Calculated properties

When the band of the Si-H stretch of SiH bonded to three Si (one mode per cell) beside the reacting site before the step SiH2Cl2(g) → SiH2Cl* + Cl* (at two neighbouring top atoms (bare Si and bare Si)) on otherwise H-saturated Si(111) surface (1.2 nm² surface cell) is calculated with r2SCAN+rVV10, the d$_{avg}$ of the bonds involved in the stretching mode is 1.495 Å and the longitudinal interatomic force constant (Cartesian IFC) of the bond is 15.9 eV/Å².
When the band of the Si-O stretch of O bonded to Hf and Si (mixed with the Hf-O stretch of O bonded to Hf and Si; one mode per cell) at the reacting site after the step O-Hf(C5H5)2Cl* + H2O → O-Hf(C5H5)2(OH)* + HCl (earlier: HfCp2Cl2 binds at O-H and loses Cl as HCl) on α-cristobalite SiO2(101) with 4.9 single silanols per nm² (1.6 nm² cell) is calculated with r2SCAN+rVV10 (remark: the product may have lower forms), the d$_{avg}$ of the bonds involved in the stretching mode is 1.590 Å, the longitudinal interatomic force constant (Cartesian IFC) of the bond is 29.1 eV/Å² and the relative contribution of the named vibration to the band is 66 %.
When the band of the Ru-F stretch of F bonded to Ru and W (mixed with the skeletal bend at W bonded to five F and O; 2 modes per cell) at the reacting site after the step WF6 → WF5* + F* on Ru(0001), with a quarter layer of O in hcp hollows (2×2) (1.0 nm² cell) is calculated with rev-vdW-DF2 (remark: the product may have lower forms), the d$_{avg}$ of the bonds involved in the stretching mode is 2.233 Å.
When the band of the C-H stretch of CH bonded to two C and W (the 2nd highest in wavenumber of 3 such; one mode per cell) at the reacting site after the step aniline → NHPh* + H* (aniline dissociates at a bond to H) on clean W(110) surface (1.1 nm² surface cell) is calculated with rev-vdW-DF2 (remark: the product may have lower forms), the d$_{avg}$ of the bonds involved in the stretching mode is 1.096 Å.
We ran r2SCAN+rVV10 on the band of the antisymmetric N-H stretch of hydrogen-bonded NH2 bonded to Si (one mode per cell) at the reacting site after the step N-H* + Si(nPr)(OMe)3 → N-Si(nPr)(OMe)2* + MeOH on β-Si3N4(0001) with 6.0 NH2 and 6.0 NH per nm² (1.5 nm² cell) (remark: the product may have lower forms) and found that its d$_{avg}$ of the bonds involved in the stretching mode is 1.012 Å, its longitudinal interatomic force constant (Cartesian IFC) of the bond is 41.6 eV/Å² and its d(H···N/O) is 2.25 Å.
We ran GGA-PBEsol on the band of the Al-C stretch of CH3 bonded to Al (one mode per cell) at the reacting site after the step AlMe3 → AlMe2* + Me* on clean Mo(110) surface (1.1 nm² surface cell) (remark: the product may have lower forms) and found that its d$_{avg}$ of the bonds involved in the stretching mode is 1.967 Å.
We ran r2SCAN+rVV10 on the band of the Rh-O stretch of O bonded to C and Rh (one mode per cell) at the reacting site after the step CoCp(CO)2 → Co(C5H5)(CO)* + CO* on clean Rh(111) surface (1.0 nm² surface cell) (remark: the product may have lower forms) and found that its d$_{avg}$ of the bonds involved in the stretching mode is 2.185 Å, its longitudinal interatomic force constant (Cartesian IFC) of the bond is 4.3 eV/Å² and its relative contribution of the named vibration to the band is 73 %.
When the band of the antisymmetric Hf-N stretch of N bonded to two C and Hf (mixed with the rock of CH3 bonded to N; skeletal bend at N bonded to two C and Hf; 2 modes per cell) at the reacting site after the step O-H* + Hf(NMe2)4 → O-Hf(NMe2)3* + HNMe2 on AlN(10-10), with one OH on each top Al and one H on each top N (0.9 nm² cell) is calculated with r2SCAN+rVV10 (remark: the product may have lower forms), the d$_{avg}$ of the bonds involved in the stretching mode is 2.071 Å.